Computed values

With r²SCAN, we obtain for Zr9Mo4B [P63/mmc] a crystallographic density D_x of 7.30 g/cc, an energy above the convex hull of competing phases of 35 meV atom⁻¹, a cohesive energy (E_coh) of 5.84 eV atom⁻¹ and a DOS at E_F of 0.71 per eV per atom.